Simulation summary

## Pt-Ag compound Pt3Ag5 in Cmmm, orthorhombic
EAM (force field) results
shear modulus (Hill average): 43.58 GPa
Young's modulus (Hill average): 118.9 GPa
Poisson's ratio (Hill average): 0.365
longitudinal speed of sound in a polycrystal: 3.702 km/s
transverse speed of sound in a polycrystal: 1.709 km/s
elastic Debye temperature: 229.2 K

## Cs2K4IBr5 in Cmmm
PET-OMat-S (machine-learned potential) results
shear modulus (Hill average): 5.66 GPa
Young's modulus (Hill average): 14.50 GPa
highest zone-centre vibration of the computed cell: 118.1 cm⁻¹
energy of mixing from CsK2Br3 and CsK2I3 in the I4/mmm structure: 16.24 meV/atom
Poisson's ratio (Hill average): 0.281
longitudinal speed of sound in a polycrystal: 2.522 km/s